Calculated properties

With a learned potential, harmonic, on a structure that the potential relaxed and DFT didn't, we obtain for CuMnInSe3 (P-4) a lowest Γ-point optical phonon frequency from a machine-learned potential (negative if imaginary) of 34 1/cm, a highest zone-centre mode wavenumber from an ML force field neglecting LO/TO splitting of 253 1/cm, a phonon ω_min over cell-doubling q (ML potential, < 0 if imaginary) of 21 1/cm, a frequency of the most unstable phonon mode with a machine-learned interatomic potential (negative, or 0 if all modes are stable) of 0 1/cm, a highest phonon wavenumber calculated with a machine-learning force field of 253 1/cm and a mean phonon frequency ⟨ω⟩ (MLIP) of 145 1/cm. With a learned potential, harmonic, on a structure that the potential relaxed and DFT didn't, we obtain for K3CaHP2O8 (C2/m) a lowest Γ-point optical phonon frequency from a machine-learned potential (negative if imaginary) of -733 1/cm, a highest zone-centre mode wavenumber from an ML force field neglecting LO/TO splitting of 1569 1/cm, a phonon ω_min over cell-doubling q (ML potential, < 0 if imaginary) of -681 1/cm, a frequency of the most unstable phonon mode with a machine-learned interatomic potential (negative, or 0 if all modes are stable) of -733 1/cm and a highest phonon wavenumber calculated with a machine-learning force field of 1575 1/cm. Calculations on V2AlC MAX phase (element: C) with a learned potential, harmonic, on a structure that the potential relaxed and DFT didn't yield a lowest Γ-point optical phonon frequency from a machine-learned potential (negative if imaginary) of 113 1/cm, a highest zone-centre mode wavenumber from an ML force field neglecting LO/TO splitting of 710 1/cm, a phonon ω_min over cell-doubling q (ML potential, < 0 if imaginary) of 71 1/cm, a frequency of the most unstable phonon mode with a machine-learned interatomic potential (negative, or 0 if all modes are stable) of 0 1/cm, a highest phonon wavenumber calculated with a machine-learning force field of 726 1/cm and a mean phonon frequency ⟨ω⟩ (MLIP) of 379 1/cm. With a learned potential, harmonic, on a structure that the potential relaxed and DFT didn't, we obtain for Ta5Si3N (P63/mcm) a lowest Γ-point optical phonon frequency from a machine-learned potential (negative if imaginary) of 84 1/cm, a highest zone-centre mode wavenumber from an ML force field neglecting LO/TO splitting of 648 1/cm, a phonon ω_min over cell-doubling q (ML potential, < 0 if imaginary) of 62 1/cm, a frequency of the most unstable phonon mode with a machine-learned interatomic potential (negative, or 0 if all modes are stable) of 0 1/cm, a highest phonon wavenumber calculated with a machine-learning force field of 648 1/cm and a mean phonon frequency ⟨ω⟩ (MLIP) of 253 1/cm.